Computed values

Compound & Symmetry & System & Method & Remark & Result \\
\hline
amorphous-phase InGaZnO4 & - & O atom (bonded to 1 In and 2 Ga; 2.32 Å from the defect) at interstitial H (charge +1; as a hydroxyl; nearest metals Zn at 2.5 Å, Ga at 2.5 Å, In at 2.6 Å, In at 3.4 Å and In at 3.4 Å) & r²SCAN & not checked against measurements; a learned potential made the glass; without the cell's charged background, about 0.2 eV higher per unit of positive charge; with the core hole its sign may differ & initial-state ΔBE(O 1s) vs. the O mean in the defect-free film 0.30 eV; ΔE_B(O 1s, initial state) with respect to the same site in the defect-free cell 0.30 eV \\
H_i defect in amorphous Ga-Zn oxide, cation ratio Ga:Zn = 2:1 & - & 168-atom sample no. 8 & DD-PBE0 + transition-state theory with r²SCAN prefactors & a learned potential made the glass; the activation energy is too high, to judge by measurements & log10 of the defect diffusion coefficient in cm²/s at 100 °C, with the Fermi level at the CBM and trapping at charge -1 -31.7; log10 of the defect diffusion coefficient in cm²/s at 200 °C, with the Fermi level at the CBM and trapping at charge -1 -25.3; log10 of the defect diffusion coefficient in cm²/s at 300 °C, with the Fermi level at the CBM and trapping at charge -1 -21.2; log10 of the defect diffusion coefficient in cm²/s at 400 °C, with the Fermi level at the CBM and trapping at charge -1 -18.3 \\
surface-hydroxylated m-HfO2(-111) (2.3 OH_t and 2.3 OH_br per nm²) & - & surface Hf atom (bonded to 6 O, and to S of the adsorbate; 2.0 Å below the adsorbate-free surface's top heavy atom; one of 2 alike) beside the adsorbed product of the step OH* + EtSH → SEt* + H2O, coverage 0.76 per nm² & PBEsol ΔSCF on r²SCAN+rVV10 geometries & its lab check passed, but had no case like this; its calibration, in a metal, may not carry over; the product may have lower forms; less sure for a transition metal in a compound & Hf 4f7/2 XPS binding energy referred to the vacuum level of the surface before adsorption and calibrated to a single measured peak 20.94 eV \\
hydroxylated α-cristobalite SiO2(101) (single silanols, 4.9 OH/nm²) & - & F atom (in CF2O; bonded to C; one of 2 alike) of reacted COF2 (turned into CHF2O2 (with OH from the slab, on Si)), coverage 0.61 per nm² & HSE06 ΔSCF on r²SCAN+rVV10 geometries & its lab check passed, but had no case like this; other products may be lower & F 1s XPS binding energy referred to the vacuum level of the surface before adsorption and calibrated to a single measured peak 692.99 eV \\
substitutionally doped 2H-MoS2 (P63/mmc, As on S, site fraction 6.25%, N_As = 2.3×10²¹ cm⁻³) & - & bulk layered crystal, periodic array of neutral dopants, at the undoped r2SCAN+rVV10 lattice, no spin-orbit coupling & HSE06 on r²SCAN+rVV10 geometries & this method missed its lab check; the band is ill-defined at some k-points; the mass is rough, as the band is strongly mixed & optical effective mass of holes m*_opt 0.913 m0; unscreened plasma energy ħω_p 1.87 eV \\
diamond cubic Si & Fd-3m, cubic & W_i, in the lowest form on its migration path & HSE06 & the same calculation in r2SCAN missed its lab check & triply degenerate eigenvalue of the elastic dipole tensor (q = 0, > 0 for dilatation of the crystal) 1.5 eV \\
AlRu & Pm-3m, cubic & Cl bound to the Ru vacancy, Cl next to 8 Al and 3 Ru & r²SCAN & not checked against measurements & ZPE-uncorrected E_bind(Cl_i–vacancy) with attraction taken as positive 3.53 eV; E_bind(Cl_i–vacancy) incl. ZPE (attraction positive) 3.58 eV \\
FeB-type PtY & - & r2SCAN structure, axes b < c < a & LAK + Boltzmann transport with a constant mean free path & the same calculation in r2SCAN missed its lab check & apparent charge-carrier density from the modulus of the mean Hall constant at 295 K 37.7 ×10²² cm⁻³; Hall mobility per nm of mean free path at 295 K 0.101 cm²/(V s) \\